{"compound": "Si dangling bond with three O back bonds near the interface of SiO2 on 4H-SiC{0001} polar faces", "system": "4.6 Å into the amorphous SiO2 from interface 1, the Si face, (0001), of 4H-SiC against SiO2, total charge 0, reaction: Si• + HCl → Si-Cl + H", "method": "LC-ωPBE", "remark": "one path at one site in one model; not checked against measurements", "IS energy referenced to the separated reactants, neutral dangling bond and gas-phase HCl [eV]": 0.26, "final-state energy relative to the isolated neutral dangling bond and gas-phase HCl [eV]": -0.04, "reaction energy from isolated reactants to isolated products [eV]": -0.13}